Calculated properties

* SnZnSiO5 in Amm2, neutral zinc antisite on the tin site, pure-element reservoirs, 48-atom supercell: TM (remark: doubtful: it includes the strain energy of another functional's geometry) formation enthalpy 2.77 eV
* RuTi4 in R-3m: HSE06 hybrid DFT computed energy band gap 0.00 eV
* Ag3AuY2 in P4mm: r2SCAN meta-GGA lattice constant a 3.725 Å, c 9.134 Å
* GaAl2Zn3Ir6 in Cmmm: SevenNet-0 (machine-learned potential) K0 233 GPa
* NaFeF3 in Pnma, (001) surface, 8.1 Å film: WC net magnetization 0.80 μB/atom
* MoTiZr2C4 in R3m, substitutional germanium impurity at the carbon site (next to 3 Mo and 3 Zr), site fraction 1/16: HSE06 hybrid DFT (remark: doubtful: the cell, or its vacuum, may be too small for this result) substitution energy 1.69 eV
* ScBiS2, (010) film, about 7 Å thick ({11-20} on the underlying hexagonal axes): HSE06 hybrid DFT IP 4.23 eV
* TiNbZn4 in F-43m, neutral Ti-on-Zn antisite, 24-atom cell: HISS density of states within about 0.4 eV of the Fermi energy 0.670 states/eV per atom
* Fe4Pd3Pt2 in Imm2: MACE-MPA-0 (machine-learned potential) formation energy -0.11 eV atom⁻¹
* Ti2MgC(11-20) surface in R3m, 6.1-Å-thick slab: r2SCAN meta-GGA surface energy σ 2.13 J/m²
* ThGe in Fm-3m, substitutional gallium impurity at the germanium site, site fraction 1/16: r2SCAN meta-GGA substitution energy 1.25 eV
* CaP4 in P21/c, (010) surface, 7.7 Å film: vdW-DF3-opt2 (remark: doubtful: it includes the strain energy of another functional's geometry) surface energy σ 0.95 J/m²
* PdTe5 in P2/m: r2SCAN meta-GGA shortest interatomic distance 2.712 Å
* Bi3AsSe3O4 in Amm2: r2SCAN meta-GGA mean atomic volume 19.4 A^3/atom
* Ni6Cu5Al in Immm, (001) surface, 10.7 Å film: HSE06 hybrid DFT (remark: doubtful: it includes the strain energy of another functional's geometry) surface energy σ 1.82 J/m²
* Ga4BP5 in R3m: HISS computed lowest direct bandgap 1.828 eV